When RuZr₂Y (Immm, No. 71) is calculated with r2SCAN, the Y 4d electron count per atom (filled states) is 2.1, the occupied Y 4d band center relative to the Fermi level is -1.83 eV, the Zr 4d electron count per atom (filled states) is 3.0, the occupied Zr 4d band center relative to the Fermi level is -1.74 eV, the Ru 4d electron count per atom (filled states) is 7.4 and the occupied Ru 4d band center relative to the Fermi level is -2.45 eV.

When C₁₆H₁₆N₂O₅Zn (P1̄, No. 2) is calculated with r²SCAN+rVV10, the C 2p electron count per atom (filled states) is 2.7, the occupied C 2p band centre relative to the VBM is -4.56 eV, the O 2p electron count per atom (filled states) is 4.8 and the occupied O 2p band centre relative to the VBM is -2.62 eV.

We ran r2SCAN on SrCu2Zn5 (Immm) and found that its Cu 3d electron count per atom (filled states) is 9.8, its occupied Cu 3d band center relative to the Fermi level is -3.30 eV, its Zn 3d electron count per atom (filled states) is 10 and its occupied Zn 3d band center relative to the Fermi level is -7.38 eV.

We ran r2SCAN on Sn₄Ni₂Y₃ (C2/m, No. 12) and found that its Y 4d electron count per atom (filled states) is 2.1, its occupied Y 4d band center relative to the Fermi level is -2.14 eV, its Ni 3d electron count per atom (filled states) is 8.9, its occupied Ni 3d band center relative to the Fermi level is -1.60 eV, its Sn 5s electron count per atom (filled states) is 1.4 and its occupied Sn 5s band center relative to the Fermi level is -7.79 eV.

We ran r2SCAN on Sn₂ScSr₃O₉ (P3̄m1, No. 164) and found that its Sc 3d electron count per atom (filled states) is 1.3, its occupied Sc 3d band center relative to the Fermi level is -2.34 eV, its Sn 5s electron count per atom (filled states) is 0.6, its occupied Sn 5s band center relative to the Fermi level is -6.27 eV, its Sn 5p electron count per atom (filled states) is 0.9 and its occupied Sn 5p band center relative to the Fermi level is -3.58 eV.

We ran r2SCAN on PtInGe (P4/nmm) and found that its Ge 4s electron count per atom (filled states) is 1.5, its occupied Ge 4s band center relative to the Fermi level is -8.56 eV, its Ge 4p electron count per atom (filled states) is 2.5 and its occupied Ge 4p band center relative to the Fermi level is -3.96 eV.

We ran r2SCAN on AuTi₄SiC₂ (P6̄m2, No. 187) and found that its C 2p electron count per atom (filled states) is 3.4 and its occupied C 2p band center relative to the Fermi level is -3.46 eV.

When PuCrMgO₆ (P3̄1c, No. 163) is calculated with r²SCAN+U, the O 2p electron count per atom (filled states) is 4.7 and the occupied O 2p band centre relative to the VBM is -3.33 eV.

We ran r2SCAN on VSnCu₁₃As₂S₁₆ (Cc, No. 9) and found that its Cu 3d electron count per atom (filled states) is 9.7, its occupied Cu 3d band centre relative to the VBM is -2.32 eV, its Sn 5s electron count per atom (filled states) is 1.2, its occupied Sn 5s band centre relative to the VBM is -9.00 eV, its Sn 5p electron count per atom (filled states) is 2.0 and its V 3d electron count per atom (filled states) is 4.0.

When SnAg₂RaS₄ (I222, No. 23) is calculated with r²SCAN+rVV10, the Ag 4d electron count per atom (filled states) is 9.8, the occupied Ag 4d band centre relative to the VBM is -4.02 eV, the Sn 5s electron count per atom (filled states) is 1.2, the occupied Sn 5s band centre relative to the VBM is -9.50 eV, the Sn 5p electron count per atom (filled states) is 2.0 and the S 3p electron count per atom (filled states) is 4.9.

We ran r²SCAN+U on In₂CeNaI₆ (R3, No. 146) and found that its I 5p electron count per atom (filled states) is 5.3 and its occupied I 5p band centre relative to the VBM is -1.79 eV.

When K3NiPd3O8 (C2/m) is calculated with r²SCAN+U, the K 3p electron count per atom (filled states) is 5.9, the occupied K 3p band centre relative to the VBM is -13.64 eV, the Ni 3d electron count per atom (filled states) is 8.2, the occupied Ni 3d band centre relative to the VBM is -2.99 eV, the Pd 4d electron count per atom (filled states) is 8.0 and the occupied Pd 4d band centre relative to the VBM is -3.91 eV.

When InSeO₃F (P2₁/m, No. 11) is calculated with r2SCAN, the In 5s electron count per atom (filled states) is 0.5, the occupied In 5s band centre relative to the VBM is -5.81 eV, the In 5p electron count per atom (filled states) is 0.7, the occupied In 5p band centre relative to the VBM is -4.18 eV, the Se 4p electron count per atom (filled states) is 2.1 and the occupied Se 4p band centre relative to the VBM is -4.77 eV.

When Al₄Au₅Ag (Immm, No. 71) is calculated with r2SCAN, the Ag 4d electron count per atom (filled states) is 9.9, the occupied Ag 4d band center relative to the Fermi level is -4.78 eV, the Au 5d electron count per atom (filled states) is 9.6, the occupied Au 5d band center relative to the Fermi level is -5.31 eV, the Al 3p electron count per atom (filled states) is 2.3 and the occupied Al 3p band center relative to the Fermi level is -4.06 eV.

We ran r2SCAN on orthorhombic Cu₈SiSe₆ and found that its Cu 3d electron count per atom (filled states) is 9.8, its occupied Cu 3d band centre relative to the VBM is -2.23 eV, its Si 3p electron count per atom (filled states) is 2.3, its Se 4p electron count per atom (filled states) is 4.8 and its occupied Se 4p band centre relative to the VBM is -4.24 eV.

We ran r2SCAN on BaPd4Al8 (I4/mmm) and found that its Ba 5p electron count per atom (filled states) is 5.9, its occupied Ba 5p band center relative to the Fermi level is -13.04 eV, its Pd 4d electron count per atom (filled states) is 9.3, its occupied Pd 4d band center relative to the Fermi level is -3.88 eV, its Al 3p electron count per atom (filled states) is 2.2 and its occupied Al 3p band center relative to the Fermi level is -3.59 eV.

When Tl₂KBrF₂ (P2₁/m, No. 11) is calculated with r²SCAN+rVV10, the K 3p electron count per atom (filled states) is 6.0, the occupied K 3p band centre relative to the VBM is -11.75 eV, the Tl 6s electron count per atom (filled states) is 1.7, the occupied Tl 6s band centre relative to the VBM is -3.35 eV, the Tl 6p electron count per atom (filled states) is 0.7 and the occupied Tl 6p band centre relative to the VBM is -2.65 eV.

We ran r²SCAN+rVV10 on MgSrK₂Cl₆ (P2₁/c, No. 14) and found that its K 3p electron count per atom (filled states) is 6.0, its occupied K 3p band centre relative to the VBM is -10.90 eV, its Cl 3p electron count per atom (filled states) is 5.8 and its occupied Cl 3p band centre relative to the VBM is -0.86 eV.

When La2AuSn8 (P4/mmm) is calculated with r2SCAN, the Sn 5s electron count per atom (filled states) is 1.6, the occupied Sn 5s band center relative to the Fermi level is -7.01 eV, the Sn 5p electron count per atom (filled states) is 2.4 and the occupied Sn 5p band center relative to the Fermi level is -2.96 eV.

When Rh₂La₃Ge₃ (Cmcm, No. 63) is calculated with r2SCAN, the Ge 4s electron count per atom (filled states) is 1.4, the occupied Ge 4s band center relative to the Fermi level is -8.52 eV, the Ge 4p electron count per atom (filled states) is 2.8 and the occupied Ge 4p band center relative to the Fermi level is -2.48 eV.

When TiCrSbO₆ (P4₂nm, No. 102) is calculated with r²SCAN+U, the Sb 5p electron count per atom (filled states) is 1.0, the occupied Sb 5p band centre relative to the VBM is -5.58 eV, the O 2p electron count per atom (filled states) is 5.0 and the occupied O 2p band centre relative to the VBM is -3.33 eV.

We ran r2SCAN on InCdLi₆ (Amm2, No. 38) and found that its Cd 4d electron count per atom (filled states) is 10, its occupied Cd 4d band center relative to the Fermi level is -8.85 eV, its In 5s electron count per atom (filled states) is 1.5, its occupied In 5s band center relative to the Fermi level is -5.24 eV, its In 5p electron count per atom (filled states) is 3.4 and its occupied In 5p band center relative to the Fermi level is -1.38 eV.

When GeTeSe (C2/m, No. 12) is calculated with r²SCAN+rVV10, the Ge 4s electron count per atom (filled states) is 1.4, the occupied Ge 4s band center relative to the Fermi level is -9.97 eV, the Ge 4p electron count per atom (filled states) is 2.3, the Te 5s electron count per atom (filled states) is 1.8, the occupied Te 5s band center relative to the Fermi level is -11.53 eV and the Te 5p electron count per atom (filled states) is 4.1.

We ran r²SCAN+rVV10 on TlRb₂Br₅ (I4mm, No. 107) and found that its Rb 4p electron count per atom (filled states) is 6.0, its occupied Rb 4p band centre relative to the VBM is -9.77 eV, its Tl 6s electron count per atom (filled states) is 1.2, its occupied Tl 6s band centre relative to the VBM is -5.89 eV, its Tl 6p electron count per atom (filled states) is 1.4 and its Br 4p electron count per atom (filled states) is 5.5.

We ran r2SCAN on GaIrRhMn (F4̄3m, No. 216) and found that its Mn 3d electron count per atom (filled states) is 5.5, its occupied Mn 3d band center relative to the Fermi level is -3.00 eV, its Rh 4d electron count per atom (filled states) is 8.4, its occupied Rh 4d band center relative to the Fermi level is -2.88 eV, its Ir 5d electron count per atom (filled states) is 8.1 and its occupied Ir 5d band center relative to the Fermi level is -3.12 eV.

When 1T-ZrSe2 (P-3m1) is calculated with r²SCAN+rVV10, the Zr 4d electron count per atom (filled states) is 2.7, the Se 4p electron count per atom (filled states) is 4.5 and the occupied Se 4p band centre relative to the VBM is -2.53 eV.

We ran r2SCAN on Ce₄B₂N₅ (C2/m, No. 12) and found that its N 2p electron count per atom (filled states) is 3.9 and its occupied N 2p band center relative to the Fermi level is -3.92 eV.

We ran r2SCAN on Zn₃Pd₂Sc₂ (C2/m, No. 12) and found that its Sc 3d electron count per atom (filled states) is 1.9, its occupied Sc 3d band center relative to the Fermi level is -2.05 eV, its Pd 4d electron count per atom (filled states) is 9.4, its occupied Pd 4d band center relative to the Fermi level is -3.67 eV, its Zn 3d electron count per atom (filled states) is 10 and its occupied Zn 3d band center relative to the Fermi level is -7.42 eV.

When Al₄Fe₇Ge₆ (Im3̄m, No. 229) is calculated with r2SCAN, the Ge 4p electron count per atom (filled states) is 2.9 and the occupied Ge 4p band center relative to the Fermi level is -4.34 eV.

We ran r2SCAN on Eu5Ta4O15 (P-3m1) and found that its Eu 5d electron count per atom (filled states) is 0.8, its occupied Eu 5d band center relative to the Fermi level is -6.05 eV, its Eu 4f electron count per atom (filled states) is 6.8, its occupied Eu 4f band center relative to the Fermi level is -0.21 eV, its Ta 5d electron count per atom (filled states) is 2.4 and its occupied Ta 5d band center relative to the Fermi level is -7.14 eV.

When C₆H₁₈MgN₄O₁₂S₂ (P1̄, No. 2) is calculated with r²SCAN+rVV10, the N 2p electron count per atom (filled states) is 3.4, the occupied N 2p band centre relative to the VBM is -4.46 eV, the H 1s electron count per atom (filled states) is 0.4, the occupied H 1s band centre relative to the VBM is -6.73 eV, the C 2p electron count per atom (filled states) is 2.8 and the occupied C 2p band centre relative to the VBM is -4.35 eV.

We ran r2SCAN on PtCoSr₂N (P4/mmm, No. 123) and found that its Co 3d electron count per atom (filled states) is 7.7, its occupied Co 3d band center relative to the Fermi level is -2.01 eV, its Pt 5d electron count per atom (filled states) is 9.6, its occupied Pt 5d band center relative to the Fermi level is -2.06 eV, its N 2p electron count per atom (filled states) is 4.5 and its occupied N 2p band center relative to the Fermi level is -3.75 eV.